Calculated properties

Formula & Theory & Remark & Result \\
\hline
CdZnTe$_2$ (001) [zincblende (100)]/InAs (100) heterostructure, lattice match 3 & r²SCAN+rVV10 with HSE06 band edges & not checked against measurements & valence offset (film less substrate) 0.08 eV \\
ZnSnAs$_2$ (101)/AgInS$_2$ (101) heterostructure, lattice match 2 & r²SCAN+rVV10 & this method missed its lab check & valence offset (film less substrate) 0.35 eV; conduction offset (film less substrate) -0.17 eV \\
WSe$_2$ (0001)/GeSb$_2$Te$_4$ (0001) heterostructure & r²SCAN+rVV10 with HSE06 band edges & this method missed its lab check & valence offset (film less substrate) -0.40 eV; conduction offset (film less substrate) 0.87 eV \\
Ge (100)/InGaSb$_2$ (001) [zincblende (100)] heterostructure & r²SCAN+rVV10 with HSE06 band edges & this method missed its lab check & valence offset (film less substrate) 0.04 eV; conduction offset (film less substrate) 0.62 eV \\
BP (110)/Bi$_2$Te$_3$ (0001) heterostructure & r²SCAN+rVV10 with HSE06 band edges & - & valence offset (film less substrate) -0.25 eV; conduction offset (film less substrate) 1.62 eV \\
cubic C (100)/AgAuF$_4$ (100) heterostructure & r²SCAN+rVV10 with HSE06 band edges & - & valence offset (film less substrate) -0.14 eV; conduction offset (film less substrate) 2.86 eV \\
InSb (100)/AgInTe$_2$ (001) heterostructure, lattice match 2 & r²SCAN+rVV10 with HSE06 band edges & not checked against measurements & valence offset (film less substrate) 0.18 eV \\
AlSb (100)/ZnSnSb$_2$ (100) heterostructure, lattice match 3 & HSE06 hybrid DFT & not checked against measurements & valence offset (film less substrate) -0.50 eV \\
ZnSnP$_2$ (100)/AlInAs$_2$ (001) [zincblende (100)] heterostructure, lattice match 3 & HSE06 hybrid DFT & not checked against measurements & valence offset (film less substrate) -0.10 eV \\
R-3m Bi2Te3(0001) on Cmc21 Ag5SbS4(010) & r²SCAN+rVV10 with HSE06 band edges & - & valence offset (film less substrate) 0.69 eV; conduction offset (film less substrate) -0.70 eV \\
R-3m Bi2Te3(0001) on Pnma Sb2Se3(101) & r²SCAN+rVV10 with HSE06 band edges & - & valence offset (film less substrate) 0.63 eV; conduction offset (film less substrate) -0.63 eV \\
LaSeF (10$\bar{1}$0)/ZnGa$_2$O$_4$ (100) heterostructure & r²SCAN+rVV10 with HSE06 band edges & this method missed its lab check & valence offset (film less substrate) 2.92 eV; conduction offset (film less substrate) 0.95 eV \\
Pb$_2$ZrTiO$_6$ (110) [perovskite (100)]/Ge (100) heterostructure & r²SCAN+rVV10 with HSE06 band edges & - & valence offset (film less substrate) -2.80 eV; conduction offset (film less substrate) -0.36 eV \\
P3221 SiO2(01-11) on Fd-3m C(110) & r²SCAN+rVV10 with HSE06 band edges & - & valence offset (film less substrate) -2.95 eV; conduction offset (film less substrate) -0.39 eV \\
C2/m NiPS3(001) on P3121 GeO2(10-10) & r²SCAN+rVV10 with HSE06 band edges & - & valence offset (film less substrate) 3.08 eV; conduction offset (film less substrate) 0.58 eV \\
Cu$_2$O (110)/SnS (100) heterostructure & r²SCAN+rVV10 with HSE06 band edges & this method missed its lab check & valence offset (film less substrate) -0.11 eV \\